DFT results

DFT-r2SCAN gives interstitial H in a stack of orthorhombic Hf0.5Zr0.5O2 between TiN(111) electrodes (1.8 Å from the electrode's outer plane at interface 2, 6.3×10¹³ per cm²) (remark: one site in one model; the oxide holds a little charge at the Fermi level; only its sign was checked against measurements) a ΔΦB,n (> 0 when the effective work function increases) of 0.05 eV.
DFT-HSE06 gives interstitial F in a stack of amorphous HfO2 between TiN(001) electrodes with 5.2 more O per nm² (2.5 Å from the electrode's outer plane at interface 1, 8.6×10¹³ per cm²) (remark: one site in one model; includes a wider rearrangement of the stack; only its sign was checked against measurements) a ΔΦB,n (> 0 when the effective work function increases) of 0.02 eV.